Simulation summary

Sc6AlGaSi4 (C2/m), +1.6% biaxial strain in the (001) plane, other dimensions held; HSE06; density of states within about 0.4 eV of the Fermi level: 0.416 states/eV per atom; energy relative to the unstrained cell: 7.576 meV/atom; mean in-plane stress, positive in tension: 3.894 GPa
Ca2 Ni2 Zn1 (C2/m); PBEsol+SOC; density of states within about 0.4 eV of the Fermi level: 0.565 states/eV per atom
Ag1 Al1 Se1 Te1 (Pm); PBEsol; density of states within about 0.4 eV of the Fermi level: 0.087 states/eV per atom; shear modulus (Hill average): 15.23 GPa; Young's modulus (Hill average): 41.16 GPa; highest zone-centre vibration of the computed cell: 392.1 cm⁻¹; energy of mixing from AgAlTe2 and AgAlSe2 in the Pmn21 structure: 14.96 meV/atom; Poisson's ratio (Hill average): 0.352
Ir2 O8 Ru1 V1 (Immm); r²SCAN; density of states within about 0.4 eV of the Fermi level: 0.426 states/eV per atom; spin polarisation near the Fermi level: 16.28 %; largest spin moment on one atom: 0.984 μB
Cu2 Si2 Sr1 (Fmmm); PBEsol; density of states within about 0.4 eV of the Fermi level: 0.341 states/eV per atom; shear modulus (Hill average): 60.99 GPa; Young's modulus (Hill average): 150.6 GPa; Poisson's ratio (Hill average): 0.234; longitudinal speed of sound in a polycrystal: 5.744 km/s; transverse speed of sound in a polycrystal: 3.383 km/s
Ag1 Pd4 Pt4 (I4/mmm); HSE06; density of states within about 0.4 eV of the Fermi level: 0.870 states/eV per atom; energy of mixing from Pt8Ag and Pd8Ag in the I4/mmm structure: -22.45 meV/atom
NiAs-type TiS; HSE03; density of states within about 0.4 eV of the Fermi level: 0.408 states/eV per atom
Ge4S5Te3 (P3m1); HSE06; density of states within about 0.4 eV of the Fermi level: 0.330 states/eV per atom
Al4 Ir6 Ta1 V1 (I4/mmm), ε_[001] = -1.2%, uniaxial; LDA; density of states within about 0.4 eV of the Fermi level: 0.381 states/eV per atom
MnAl2 (P4/mmm); HSE06; density of states within about 0.4 eV of the Fermi level: 0.345 states/eV per atom; spin polarisation near the Fermi level: -17.25 %; largest spin moment on one atom: 3.587 μB
Ag2CuAuSb2 (P-4m2); r²SCAN; density of states within about 0.4 eV of the Fermi level: 0.290 states/eV per atom; highest zone-centre vibration of the computed cell: 153.7 cm⁻¹; energy of mixing from AgCuSb and AgAuSb in the P4/nmm structure: 7.825 meV/atom
Pt4S3Se5 (P3m1), +2% biaxial strain in the (0001) plane; LDA; density of states within about 0.4 eV of the Fermi level: 0.265 states/eV per atom
Na4Ni3Pd3 (Cm); r²SCAN; density of states within about 0.4 eV of the Fermi level: 0.651 states/eV per atom; spin polarisation near the Fermi level: -58.74 %; largest spin moment on one atom: 0.941 μB
Mg1 Zn1 (Cmmm); HSE06 (remark: doubtful: the k-mesh, or the interpolation on it, may be too coarse); density of states within about 0.4 eV of the Fermi level: 0.282 states/eV per atom
Ag4 Ca1 Mg1 Se8 (I-4); TM (remark: doubtful: the average over energy may be far from the value at the Fermi level itself, and can even change the other way); density of states within about 0.4 eV of the Fermi level: 0.310 states/eV per atom
Mo1 Ru9 Ti2 (P-3m1); r²SCAN; density of states within about 0.4 eV of the Fermi level: 1.107 states/eV per atom
Nb4 S3 Se5 (P3m1), ε_[1-100] = -1.2%, uniaxial; r2SCAN+rVV10; density of states within about 0.4 eV of the Fermi level: 0.699 states/eV per atom
Nb3CuAu2Zn6 (Cmmm); optB88-vdW; density of states within about 0.4 eV of the Fermi level: 0.412 states/eV per atom; energy of mixing from NbCuZn2 and NbAuZn2 in the P4/mmm structure: -4.404 meV/atom
Ag4InSn3Sb4 (Pm); HSE06; density of states within about 0.4 eV of the Fermi level: 0.317 states/eV per atom
Co1 Si1 (Pnma); LDA; density of states within about 0.4 eV of the Fermi level: 0.544 states/eV per atom
Sc6 Si1 Sn2 Te3 (C2/m), under 1.5 GPa pressure; AM05; density of states within about 0.4 eV of the Fermi level: 0.341 states/eV per atom
LaCo3B2 (P6/mmm); LDA+U; density of states within about 0.4 eV of the Fermi level: 0.596 states/eV per atom
Cr3 Ir2 Ni1 Zr6 (Cmmm); PBEsol; density of states within about 0.4 eV of the Fermi level: 0.852 states/eV per atom; spin polarisation near the Fermi level: -29.07 %; shear modulus (Hill average): 62.33 GPa; Young's modulus (Hill average): 166.1 GPa; largest spin moment on one atom: 1.056 μB; Poisson's ratio (Hill average): 0.333
Ga5 Hf2 Zn1 (Cmmm); r²SCAN; density of states within about 0.4 eV of the Fermi level: 0.397 states/eV per atom; highest zone-centre vibration of the computed cell: 227.3 cm⁻¹
C2 Co4 La1 Ni2 Sc1 (I4/mmm); r2SCAN+rVV10; density of states within about 0.4 eV of the Fermi level: 0.629 states/eV per atom
Mn1 S4 V2 (P-1); r²SCAN (remark: not the ground state); density of states within about 0.4 eV of the Fermi level: 0.517 states/eV per atom; highest zone-centre vibration of the computed cell: 384.2 cm⁻¹; largest spin moment on one atom: 4.178 μB
In1 Pt1 Zn1 Zr1 (Imm2); HSE06; density of states within about 0.4 eV of the Fermi level: 0.300 states/eV per atom
Co2 Ga1 V1 (Fm-3m); PBEsol; density of states within about 0.4 eV of the Fermi level: 0.713 states/eV per atom; spin polarisation near the Fermi level: 43.63 %; largest spin moment on one atom: 0.915 μB
GeTe2 (P21/c), at 1.5 GPa; r2SCAN+D3(BJ)+SOC; density of states within about 0.4 eV of the Fermi level: 0.181 states/eV per atom
Cu1 O4 V2 (Fd-3m); r²SCAN (remark: not the ground state); density of states within about 0.4 eV of the Fermi level: 0.604 states/eV per atom; spin polarisation near the Fermi level: 98.96 %; largest spin moment on one atom: 1.400 μB
Ru2C (Pnnm); OFR2; density of states within about 0.4 eV of the Fermi level: 0.937 states/eV per atom
In (Cmcm); optB88-vdW; density of states within about 0.4 eV of the Fermi level: 0.480 states/eV per atom